Simulation summary

A Si atom (bonded to 4 Si at 2.33 to 2.35 Å; 3.1 Å from the defect's centre; 6.5 Å into the Si from the interface) at interstitial H (charge +1; 7.3 Å into the Si from the interface) in a stack of Si(001) with an overlayer of SiO2 (model 2) was studied in PBEsol ΔSCF on HSE06 geometries (remark: atoms' shifts narrowly missed their lab check; one small model of the interface; the frozen core made Si's shifts 12% too large in test molecules), where its BE(Si 2p) − mean BE(Si 2p inside defect-free Si) equals 0.31 eV, its initial-state part of ΔE_B(Si 2p) w.r.t. the mean E_B of interior sites in the Si with the defect absent equals 0.30 eV and its ΔBE(Si 2p), final-state term, w.r.t. mean line inside defect-free Si equals 0.01 eV.